formula & case & theory & remark & result \\
\hline
oxygen vacancy (V_O) close to the interface between amorphous Al$_2$O$_3$ and amorphous In$_3$GaZn$_2$O$_8$ & z = 3.2 Å into a-Al$_2$O$_3$ (z = 0 at interface 2), bonding neighbors: 3 Al & DFT-r2SCAN & one site in one model; one charge is only metastable; a nearby site is lower; a lower state of another sort isn't counted; not converged with the cell's size; a lower structure may be missing; the same calculation in HSE06 missed its lab check & thermodynamic transition level ε(+2/+1) relative to the valence band maximum of amorphous In$_3$GaZn$_2$O$_8$ 3.11 eV; thermodynamic transition level ε(+2/0) relative to the valence band maximum of amorphous In$_3$GaZn$_2$O$_8$ 2.56 eV \\
near-interfacial O_i defect in an a-HfO$_2$/a-In$_3$GaZn$_2$O$_8$ stack & z = 5.9 Å into a-HfO$_2$ (z = 0 at interface 1), bonding neighbors: q = +2, 2 Hf + 1 O, and q = -2, 3 Hf & HISS & one site in one model; one charge is only metastable; the same calculation in HSE06 missed its lab check & thermodynamic transition level ε(+1/0) relative to the valence band maximum of amorphous In$_3$GaZn$_2$O$_8$ -1.27 eV \\